{"compound": "Sc2WO6", "space_group": "P42/mnm", "system": "p-type transport", "method": "HSE06+SOC", "Seebeck coefficient at room temperature and a carrier concentration of 1e+18 cm⁻³ [uV/K]": 584, "Seebeck coefficient at room temperature and a carrier concentration of 1e+19 cm⁻³ [uV/K]": 387, "Seebeck coefficient at room temperature and a carrier concentration of 1e+20 cm⁻³ [uV/K]": 197, "Seebeck coefficient at room temperature and a carrier concentration of 1e+21 cm⁻³ [uV/K]": 57}
{"compound": "InSnF3", "space_group": "Cm", "system": "p-type transport", "method": "r2SCAN+SOC", "Seebeck coefficient at room temperature and a carrier concentration of 1e+18 cm⁻³ [uV/K]": 479, "Seebeck coefficient at room temperature and a carrier concentration of 1e+19 cm⁻³ [uV/K]": 284, "Seebeck coefficient at room temperature and a carrier concentration of 1e+20 cm⁻³ [uV/K]": 113, "Seebeck coefficient at room temperature and a carrier concentration of 1e+21 cm⁻³ [uV/K]": 30}
{"compound": "Ca3AlAs3", "space_group": "Pnma", "system": "electron carriers", "method": "r2SCAN+SOC", "Seebeck coefficient at room temperature and a carrier concentration of 1e+18 cm⁻³ [uV/K]": -414, "Seebeck coefficient at room temperature and a carrier concentration of 1e+19 cm⁻³ [uV/K]": -223, "Seebeck coefficient at room temperature and a carrier concentration of 1e+20 cm⁻³ [uV/K]": -73}
{"compound": "Sn2OF2", "space_group": "C2/m", "system": "p-type transport", "method": "r2SCAN+SOC", "Seebeck coefficient at room temperature and a carrier concentration of 1e+18 cm⁻³ [uV/K]": 639, "Seebeck coefficient at room temperature and a carrier concentration of 1e+19 cm⁻³ [uV/K]": 441, "Seebeck coefficient at room temperature and a carrier concentration of 1e+20 cm⁻³ [uV/K]": 245, "Seebeck coefficient at room temperature and a carrier concentration of 1e+21 cm⁻³ [uV/K]": 75}
{"compound": "sillenite-type Bi12GeO20", "system": "electron carriers", "method": "r2SCAN+SOC", "Seebeck coefficient at room temperature and a carrier concentration of 1e+18 cm⁻³ [uV/K]": -541, "Seebeck coefficient at room temperature and a carrier concentration of 1e+19 cm⁻³ [uV/K]": -344, "Seebeck coefficient at room temperature and a carrier concentration of 1e+20 cm⁻³ [uV/K]": -160, "Seebeck coefficient at room temperature and a carrier concentration of 1e+21 cm⁻³ [uV/K]": -43}
{"compound": "MgAs2O6", "space_group": "P-31m", "system": "p-type transport", "method": "HSE06+SOC", "Seebeck coefficient at room temperature and a carrier concentration of 1e+18 cm⁻³ [uV/K]": 778, "Seebeck coefficient at room temperature and a carrier concentration of 1e+19 cm⁻³ [uV/K]": 580, "Seebeck coefficient at room temperature and a carrier concentration of 1e+20 cm⁻³ [uV/K]": 382, "Seebeck coefficient at room temperature and a carrier concentration of 1e+21 cm⁻³ [uV/K]": 184}
{"compound": "BaAlNbO5", "space_group": "C2/c", "system": "p-type transport", "method": "r2SCAN+SOC", "Seebeck coefficient at room temperature and a carrier concentration of 1e+18 cm⁻³ [uV/K]": 707, "Seebeck coefficient at room temperature and a carrier concentration of 1e+19 cm⁻³ [uV/K]": 510, "Seebeck coefficient at room temperature and a carrier concentration of 1e+20 cm⁻³ [uV/K]": 315, "Seebeck coefficient at room temperature and a carrier concentration of 1e+21 cm⁻³ [uV/K]": 140}
{"compound": "ordered GeTe0.75S0.25", "space_group": "P2/c", "system": "electron carriers", "method": "r2SCAN+SOC", "remark": "The undoped crystal's own electrons and holes change the coefficient by 10 μV/K or more up to 10¹⁹ per cm³ at 600 K and up to 10²⁰ at 900 K, and the second set's often at heavier doping and lower temperature too. Those values, of which some even have their sign reversed, hang on the gap, and on giving electrons and holes the same relaxation time. r2SCAN usually makes a gap too narrow. HSE06 gives these bands a gap of 0.65 eV", "Seebeck coefficient at room temperature and a carrier concentration of 1e+18 cm⁻³ [uV/K]": -472, "Seebeck coefficient at room temperature and a carrier concentration of 1e+19 cm⁻³ [uV/K]": -289, "Seebeck coefficient at room temperature and a carrier concentration of 1e+20 cm⁻³ [uV/K]": -143, "Seebeck coefficient at room temperature and a carrier concentration of 1e+21 cm⁻³ [uV/K]": -64}
{"compound": "orthorhombic Ru2Ge3", "system": "electron carriers", "method": "r2SCAN+SOC", "remark": "The undoped crystal's own electrons and holes change the coefficient by 10 μV/K or more up to 10¹⁹ per cm³ at 600 K and up to 10²⁰ at 900 K, and the second set's often at heavier doping and lower temperature too. Those values, of which some even have their sign reversed, hang on the gap, and on giving electrons and holes the same relaxation time. In the DFT code and without spin-orbit coupling, HSE06 gives these bands a gap of 0.87 eV", "Seebeck coefficient at room temperature and a carrier concentration of 1e+18 cm⁻³ [uV/K]": -626, "Seebeck coefficient at room temperature and a carrier concentration of 1e+19 cm⁻³ [uV/K]": -428, "Seebeck coefficient at room temperature and a carrier concentration of 1e+20 cm⁻³ [uV/K]": -234, "Seebeck coefficient at room temperature and a carrier concentration of 1e+21 cm⁻³ [uV/K]": -74}
{"compound": "LaGaOS2", "space_group": "Pbcm", "system": "electron carriers", "method": "HSE06+SOC", "Seebeck coefficient at room temperature and a carrier concentration of 1e+18 cm⁻³ [uV/K]": -433, "Seebeck coefficient at room temperature and a carrier concentration of 1e+19 cm⁻³ [uV/K]": -240, "Seebeck coefficient at room temperature and a carrier concentration of 1e+20 cm⁻³ [uV/K]": -80, "Seebeck coefficient at room temperature and a carrier concentration of 1e+21 cm⁻³ [uV/K]": -20}
{"compound": "Cs3Bi", "space_group": "Fm-3m", "system": "p-type transport", "method": "HSE06+SOC", "Seebeck coefficient at room temperature and a carrier concentration of 1e+18 cm⁻³ [uV/K]": 539, "Seebeck coefficient at room temperature and a carrier concentration of 1e+19 cm⁻³ [uV/K]": 343, "Seebeck coefficient at room temperature and a carrier concentration of 1e+20 cm⁻³ [uV/K]": 162, "Seebeck coefficient at room temperature and a carrier concentration of 1e+21 cm⁻³ [uV/K]": 49}
{"compound": "AgGeSiP3", "space_group": "Cm", "system": "electron carriers", "method": "HSE06+SOC", "Seebeck coefficient at room temperature and a carrier concentration of 1e+18 cm⁻³ [uV/K]": -442, "Seebeck coefficient at room temperature and a carrier concentration of 1e+19 cm⁻³ [uV/K]": -256, "Seebeck coefficient at room temperature and a carrier concentration of 1e+20 cm⁻³ [uV/K]": -119, "Seebeck coefficient at room temperature and a carrier concentration of 1e+21 cm⁻³ [uV/K]": -44}
{"compound": "CaBi2PdO6", "space_group": "R3", "system": "p-type transport", "method": "r2SCAN+SOC", "remark": "The undoped crystal's own electrons and holes change the coefficient by 10 μV/K or more up to 10¹⁸ per cm³ at 900 K, and the second set's often at heavier doping and lower temperature too. Those values hang on the gap, and on giving electrons and holes the same relaxation time. r2SCAN usually makes a gap too narrow. HSE06 gives these bands a gap of 2.23 eV", "Seebeck coefficient at room temperature and a carrier concentration of 1e+18 cm⁻³ [uV/K]": 592, "Seebeck coefficient at room temperature and a carrier concentration of 1e+19 cm⁻³ [uV/K]": 394, "Seebeck coefficient at room temperature and a carrier concentration of 1e+20 cm⁻³ [uV/K]": 209, "Seebeck coefficient at room temperature and a carrier concentration of 1e+21 cm⁻³ [uV/K]": 96}
{"compound": "Rb2NaHoF6", "space_group": "I4/m", "system": "holes", "method": "r2SCAN+SOC", "remark": "The holes are so heavy that they may hop rather than move in bands, which the calculation assumes", "Seebeck coefficient at room temperature and a carrier concentration of 1e+18 cm⁻³ [uV/K]": 845, "Seebeck coefficient at room temperature and a carrier concentration of 1e+19 cm⁻³ [uV/K]": 647, "Seebeck coefficient at room temperature and a carrier concentration of 1e+20 cm⁻³ [uV/K]": 448, "Seebeck coefficient at room temperature and a carrier concentration of 1e+21 cm⁻³ [uV/K]": 248}
{"compound": "LaInO3", "space_group": "P63/mmc", "system": "electron carriers", "method": "HSE06+SOC", "Seebeck coefficient at room temperature and a carrier concentration of 1e+18 cm⁻³ [uV/K]": -373, "Seebeck coefficient at room temperature and a carrier concentration of 1e+19 cm⁻³ [uV/K]": -185, "Seebeck coefficient at room temperature and a carrier concentration of 1e+20 cm⁻³ [uV/K]": -59}
{"compound": "olivine-type Ca2GeO4", "system": "p-type transport", "method": "HSE06+SOC", "Seebeck coefficient at room temperature and a carrier concentration of 1e+18 cm⁻³ [uV/K]": 717, "Seebeck coefficient at room temperature and a carrier concentration of 1e+19 cm⁻³ [uV/K]": 518, "Seebeck coefficient at room temperature and a carrier concentration of 1e+20 cm⁻³ [uV/K]": 321, "Seebeck coefficient at room temperature and a carrier concentration of 1e+21 cm⁻³ [uV/K]": 131}
{"compound": "CdSiSb2", "space_group": "I-42d", "system": "electron carriers", "method": "r2SCAN+SOC", "remark": "The undoped crystal's own electrons and holes change the coefficient by 10 μV/K or more up to 10¹⁸ per cm³ at 900 K, and the second set's often at heavier doping and lower temperature too. Those values hang on the gap, and on giving electrons and holes the same relaxation time. r2SCAN usually makes a gap too narrow. HSE06 gives these bands a gap of 0.84 eV", "Seebeck coefficient at room temperature and a carrier concentration of 1e+18 cm⁻³ [uV/K]": -157, "Seebeck coefficient at room temperature and a carrier concentration of 1e+19 cm⁻³ [uV/K]": -134, "Seebeck coefficient at room temperature and a carrier concentration of 1e+20 cm⁻³ [uV/K]": -97}
{"compound": "Ag4HfTe4", "space_group": "I-42m", "system": "holes", "method": "r2SCAN+SOC", "Seebeck coefficient at room temperature and a carrier concentration of 1e+18 cm⁻³ [uV/K]": 515, "Seebeck coefficient at room temperature and a carrier concentration of 1e+19 cm⁻³ [uV/K]": 321, "Seebeck coefficient at room temperature and a carrier concentration of 1e+20 cm⁻³ [uV/K]": 152, "Seebeck coefficient at room temperature and a carrier concentration of 1e+21 cm⁻³ [uV/K]": 66}
{"compound": "SrCa3Ti4O12", "space_group": "Pm", "system": "holes", "method": "HSE06+SOC", "Seebeck coefficient at room temperature and a carrier concentration of 1e+18 cm⁻³ [uV/K]": 725, "Seebeck coefficient at room temperature and a carrier concentration of 1e+19 cm⁻³ [uV/K]": 527, "Seebeck coefficient at room temperature and a carrier concentration of 1e+20 cm⁻³ [uV/K]": 332, "Seebeck coefficient at room temperature and a carrier concentration of 1e+21 cm⁻³ [uV/K]": 159}
{"compound": "GaAsO4", "space_group": "C2221", "system": "p-type transport", "method": "HSE06+SOC", "remark": "The holes are so heavy that they may hop rather than move in bands, which the calculation assumes", "Seebeck coefficient at room temperature and a carrier concentration of 1e+18 cm⁻³ [uV/K]": 746, "Seebeck coefficient at room temperature and a carrier concentration of 1e+19 cm⁻³ [uV/K]": 548, "Seebeck coefficient at room temperature and a carrier concentration of 1e+20 cm⁻³ [uV/K]": 354, "Seebeck coefficient at room temperature and a carrier concentration of 1e+21 cm⁻³ [uV/K]": 180}
{"compound": "Cs2KSmCl6", "space_group": "Fm-3m", "system": "electron carriers", "method": "DFT-HSE06", "Seebeck coefficient at room temperature and a carrier concentration of 1e+18 cm⁻³ [uV/K]": -648, "Seebeck coefficient at room temperature and a carrier concentration of 1e+19 cm⁻³ [uV/K]": -450, "Seebeck coefficient at room temperature and a carrier concentration of 1e+20 cm⁻³ [uV/K]": -259, "Seebeck coefficient at room temperature and a carrier concentration of 1e+21 cm⁻³ [uV/K]": -106}
{"compound": "anorthite (CaAl2Si2O8)", "space_group": "P-1", "system": "electron carriers", "method": "HSE06+SOC", "Seebeck coefficient at room temperature and a carrier concentration of 1e+18 cm⁻³ [uV/K]": -396, "Seebeck coefficient at room temperature and a carrier concentration of 1e+19 cm⁻³ [uV/K]": -206, "Seebeck coefficient at room temperature and a carrier concentration of 1e+20 cm⁻³ [uV/K]": -64}
{"compound": "SrGeF6", "space_group": "R-3", "system": "p-type transport", "method": "HSE06+SOC", "remark": "The holes are so heavy that they may hop rather than move in bands, which the calculation assumes", "Seebeck coefficient at room temperature and a carrier concentration of 1e+18 cm⁻³ [uV/K]": 838, "Seebeck coefficient at room temperature and a carrier concentration of 1e+19 cm⁻³ [uV/K]": 639, "Seebeck coefficient at room temperature and a carrier concentration of 1e+20 cm⁻³ [uV/K]": 441, "Seebeck coefficient at room temperature and a carrier concentration of 1e+21 cm⁻³ [uV/K]": 244}
{"compound": "SnSO4", "space_group": "Pnma", "system": "p-type transport", "method": "r2SCAN+SOC", "Seebeck coefficient at room temperature and a carrier concentration of 1e+18 cm⁻³ [uV/K]": 638, "Seebeck coefficient at room temperature and a carrier concentration of 1e+19 cm⁻³ [uV/K]": 440, "Seebeck coefficient at room temperature and a carrier concentration of 1e+20 cm⁻³ [uV/K]": 246, "Seebeck coefficient at room temperature and a carrier concentration of 1e+21 cm⁻³ [uV/K]": 85}